First-principles data

Task: estimate the OFR2 result for NbNiSn (F-43m) (at 4.5 GPa).
Answer: near-Fermi-level density of states (DOS, window half-width ≈ 0.2 eV) 1.191 states/eV per atom and Fermi-surface average of v_F 2.332 10⁵ m/s

Q: What does WC give for Ti4Al3 (P6/mmm)?
A: The near-Fermi-level density of states (DOS, window half-width ≈ 0.2 eV) is 0.594 states/eV per atom.

Task: estimate the PBEsol result for rutile VO2 (-0.75% biaxial strain in the (110) plane).
Answer: near-Fermi-level density of states (DOS, window half-width ≈ 0.2 eV) 0.505 states/eV per atom, spin polarisation in the vicinity of the Fermi level 75.17 %, largest on-site spin moment 0.847 μ_B, E_strained − E_unstrained 2.113 meV/atom and mean biaxial stress (tension positive) -4.772 GPa

Q: What does HSE06 give for Hf2BSe MAX phase?
A: The near-Fermi-level density of states (DOS, window half-width ≈ 0.2 eV) is 0.323 states/eV per atom.

Q: What does AM05 give for TiNb2Al2 (P4/mbm)?
A: The near-Fermi-level density of states (DOS, window half-width ≈ 0.2 eV) is 0.788 states/eV per atom.

Task: estimate the r2SCAN result for MgPtPd2 (P4/mmm).
Answer: near-Fermi-level density of states (DOS, window half-width ≈ 0.2 eV) 0.929 states/eV per atom and Fermi-surface average of v_F 3.880 10⁵ m/s

Task: estimate the WC result for L12 NiPt3 (Pm-3m).
Answer: near-Fermi-level density of states (DOS, window half-width ≈ 0.2 eV) 1.622 states/eV per atom, Fermi-surface average of v_F 3.080 10⁵ m/s, spin polarisation in the vicinity of the Fermi level -40.24 % and largest on-site spin moment 0.657 μ_B

Q: What does LDA give for WCuAl4 (I4/mmm)?
A: The near-Fermi-level density of states (DOS, window half-width ≈ 0.2 eV) is 0.147 states/eV per atom.

Task: estimate the AM05+SOC result for Sn2Ge5C (Cmm2) (-0.8% biaxial strain in the (100) plane).
Answer: near-Fermi-level density of states (DOS, window half-width ≈ 0.2 eV) 0.120 states/eV per atom

Task: estimate the r2SCAN result for YV2Ga2 (I4/mmm).
Answer: near-Fermi-level density of states (DOS, window half-width ≈ 0.2 eV) 0.901 states/eV per atom

Q: What does r2SCAN give for B11 TiAg (+0.8% uniaxial strain along [110])?
A: The near-Fermi-level density of states (DOS, window half-width ≈ 0.2 eV) is 0.395 states/eV per atom, the Fermi-surface average of v_F is 4.490 10⁵ m/s, the E_strained − E_unstrained is 0.205 meV/atom and the uniaxial tensile stress (negative in compression) is 0.550 GPa.

Q: What does HSE06 give for Zr2Pt3In2 (R-3m)?
A: The near-Fermi-level density of states (DOS, window half-width ≈ 0.2 eV) is 0.388 states/eV per atom.

Q: What does r2SCAN give for Al2Cu (C2/c)?
A: The near-Fermi-level density of states (DOS, window half-width ≈ 0.2 eV) is 0.320 states/eV per atom, the intraband plasma frequency ω_p (isotropic average) is 9.360 eV and the ⟨ρλ⟩ (orientational average) is 6.943 10⁻¹⁶ Ω m².

Q: What does LDA give for CaRh2P2 (I4/mmm)?
A: The near-Fermi-level density of states (DOS, window half-width ≈ 0.2 eV) is 0.551 states/eV per atom.

Q: What does LAK give for VAl (Cmmm)?
A: The near-Fermi-level density of states (DOS, window half-width ≈ 0.2 eV) is 0.609 states/eV per atom and the Fermi-surface average of v_F is 3.959 10⁵ m/s.

Q: What does LDA give for BaLaZn2Si2 (P-3m1) (+1% biaxial strain in the (0001) plane)?
A: The near-Fermi-level density of states (DOS, window half-width ≈ 0.2 eV) is 0.616 states/eV per atom.

Q: What does rVV10 give for ordered CuSn0.5Ge0.5O3 (Pmm2) (remark: not the ground state)?
A: The near-Fermi-level density of states (DOS, window half-width ≈ 0.2 eV) is 0.189 states/eV per atom, the spin polarisation in the vicinity of the Fermi level is -20.26 % and the largest on-site spin moment is 0.597 μ_B.

Q: What does LDA give for VPd2Zn (P4/mmm)?
A: The near-Fermi-level density of states (DOS, window half-width ≈ 0.2 eV) is 0.565 states/eV per atom and the Fermi-surface average of v_F is 4.361 10⁵ m/s.

Q: What does rev-vdW-DF2 give for CaZr2Ir2 (I4/mmm) (+3% biaxial strain in the (001) plane)?
A: The near-Fermi-level density of states (DOS, window half-width ≈ 0.2 eV) is 0.783 states/eV per atom, the E_strained − E_unstrained is 18.45 meV/atom and the mean biaxial stress (tension positive) is 4.248 GPa.

Task: estimate the PBEsol result for ZrHfNbN3 (P3m1) (-1.5% biaxial strain in the (0001) plane).
Answer: near-Fermi-level density of states (DOS, window half-width ≈ 0.2 eV) 0.341 states/eV per atom, E_strained − E_unstrained 7.704 meV/atom and mean biaxial stress (tension positive) -7.314 GPa

Task: estimate the r2SCAN result for TaRu3Al2 (P4/mmm).
Answer: near-Fermi-level density of states (DOS, window half-width ≈ 0.2 eV) 0.350 states/eV per atom

Task: estimate the vdW-DF3-opt1 result for ZrTa2Mo (P4/mmm).
Answer: near-Fermi-level density of states (DOS, window half-width ≈ 0.2 eV) 1.200 states/eV per atom and Fermi-surface average of v_F 4.114 10⁵ m/s

Q: What does PBEsol give for CuAu2In (P4/mmm)?
A: The near-Fermi-level density of states (DOS, window half-width ≈ 0.2 eV) is 0.291 states/eV per atom, the Fermi-surface average of v_F is 11.84 10⁵ m/s, the Hill shear modulus is 26.15 GPa, the VRH Young's modulus is 73.80 GPa, the elastic stiffness constant C11 is 168.2 GPa and the elastic stiffness constant C12 is 107.5 GPa.

Q: What does SG4 give for SrIrZn2 (R3m)?
A: The near-Fermi-level density of states (DOS, window half-width ≈ 0.2 eV) is 0.488 states/eV per atom and the Fermi-surface average of v_F is 4.193 10⁵ m/s.

Task: estimate the BEEF-vdW result for La2PtAu (Amm2).
Answer: near-Fermi-level density of states (DOS, window half-width ≈ 0.2 eV) 0.883 states/eV per atom and Fermi-surface average of v_F 4.292 10⁵ m/s

Q: What does PBEsol give for ZnSn (Pm-3m)?
A: The near-Fermi-level density of states (DOS, window half-width ≈ 0.2 eV) is 0.447 states/eV per atom, the Fermi-surface average of v_F is 13.62 10⁵ m/s, the intraband plasma frequency ω_p (isotropic average) is 11.40 eV and the ⟨ρλ⟩ (orientational average) is 5.872 10⁻¹⁶ Ω m².

Task: estimate the r2SCAN-L result for D022 VAl3.
Answer: near-Fermi-level density of states (DOS, window half-width ≈ 0.2 eV) 0.232 states/eV per atom and Fermi-surface average of v_F 1.985 10⁵ m/s

Q: What does r2SCAN give for La2TiNbGe2 (P-4m2) (on the lattice of Y2TiNbGe2)?
A: The near-Fermi-level density of states (DOS, window half-width ≈ 0.2 eV) is 0.766 states/eV per atom.

Q: What does vdW-DF2 give for HfSTe (C2/m)?
A: The near-Fermi-level density of states (DOS, window half-width ≈ 0.2 eV) is 0.121 states/eV per atom.

Q: What does HISS give for BaSrNb2O6 (Fm-3m)?
A: The near-Fermi-level density of states (DOS, window half-width ≈ 0.2 eV) is 0.204 states/eV per atom.

Task: estimate the r2SCAN result for CaLaN4 (C2) (on the lattice of SrLaN4).
Answer: near-Fermi-level density of states (DOS, window half-width ≈ 0.2 eV) 0.506 states/eV per atom, intraband plasma frequency ω_p (isotropic average) 4.547 eV and ⟨ρλ⟩ (orientational average) 12.49 10⁻¹⁶ Ω m²

Task: estimate the r2SCAN result for TiFeNiAl (F-43m) (+3% biaxial strain in the (001) plane).
Answer: near-Fermi-level density of states (DOS, window half-width ≈ 0.2 eV) 0.375 states/eV per atom, Fermi-surface average of v_F 3.441 10⁵ m/s, spin polarisation in the vicinity of the Fermi level 82.15 %, largest on-site spin moment 1.286 μ_B, E_strained − E_unstrained 19.23 meV/atom and mean biaxial stress (tension positive) 8.121 GPa